HfPtNiZn (F-43m), -1% biaxial strain in the (111) plane by DFT (PBEsol) → near-Fermi-level density of states (DOS, window half-width ≈ 0.2 eV) 0.556 states/eV per atom, mean Fermi speed 5.095 10⁵ m/s, strain-induced change in total energy 2.289 meV atom⁻¹, direction-averaged in-plane stress σip (positive for tension) -2.301 GPa
IrAl6Si2 (P-62m) by HSE06 hybrid DFT → near-Fermi-level density of states (DOS, window half-width ≈ 0.2 eV) 0.158 states/eV per atom
scandium gallium phosphide (Sc2GaP) (Cmcm), +1% equibiaxial strain in (001) by DFT-LDA → near-Fermi-level density of states (DOS, window half-width ≈ 0.2 eV) 0.537 states/eV per atom, strain-induced change in total energy 2.115 meV atom⁻¹, direction-averaged in-plane stress σip (positive for tension) 1.588 GPa
barium gold silicide (BaAuSi) (P-6m2) by rev-vdW-DF2 → near-Fermi-level density of states (DOS, window half-width ≈ 0.2 eV) 0.779 states/eV per atom, mean Fermi speed 3.947 10⁵ m/s